Calculated properties

When rhombohedral AlLaO3 is calculated with GGA-PBEsol, the relative energy vs. the Imma polymorph is 0.02 meV/atom.